Computed values

SnSi2 [C2/m] was studied in PBEsol, where its shortest distance from Sn to its first shell of neighbours equals 2.564 Å and its longest distance from Sn to its first shell of neighbours equals 2.762 Å. HfMgCaGe2 [Cmmm] (+1% (001) biaxial strain) was studied in PBEsol, where its density of states within about 0.2 eV of the Fermi level equals 0.300 states/eV per atom, its energy relative to the unstrained cell equals 1.700 meV/atom and its mean in-plane stress, positive in tension equals 1.301 GPa. Within revPBE, WHfO4 [P4/mmm] (-1.5% axial strain in the [001] direction) is found to have a density of states within about 0.2 eV of the Fermi level of 0.603 states/eV per atom. CrZrN2 [P4/mmm] (cell parameters taken from ZrTiN2) was studied in PBEsol, where its density of states within about 0.2 eV of the Fermi level equals 0.360 states/eV per atom, its mean Fermi velocity equals 5.627 10⁵ m/s, its spin polarisation near the Fermi level equals 25.37 % and its largest spin moment on one atom equals 2.465 μB. rutile VO2 [P42/mnm] was studied in LDA, where its net moment equals 0.31 μB per atom. B3Al3PSb5 [P3m1] was studied in PET-MAD-S 1.6 (machine-learned potential) (remark: without LO-TO splitting), where its top optical phonon equals 635 cm⁻¹. CdCs2Se2O6 [R-3m] (+1.5% (10-10) biaxial strain) was studied in PET-OMat-S (machine-learned potential), where its energy relative to the unstrained cell equals 1.339 meV/atom and its mean in-plane stress, positive in tension equals 0.691 GPa. W2MoO9 [Cmmm] (+1% uniaxial strain along [010]) was studied in PBEsol, where its lattice constant a equals 7.392 Å, its lattice constant b equals 12.93 Å, its lattice constant c equals 3.801 Å, its density equals 5.557 g/cm³, its mean distance to the nearest neighbour equals 1.903 Å and its shortest distance from O to its first shell of neighbours equals 1.900 Å. Al4CuRu [P21/m] (+3% axial strain in the [001] direction) was studied in PBEsol (remark: doubtful), where its mean transverse strain equals -0.777 %. LiTaO3 [P4/mbm] was studied in LDA (remark: doubtful: it includes the strain energy of another functional's geometry), where its energy relative to the R3c structure equals 96.76 meV/atom. ordered Zn0.5Hg0.5S [P-4m2] (+1.5% axial strain in the [100] direction) was studied in PBEsol (remark: without LO-TO splitting), where its top optical phonon equals 296 cm⁻¹. Ti2PbSrO6 [Pmm2] was studied in PBEsol0, where its theoretical smallest direct gap equals 4.182 eV.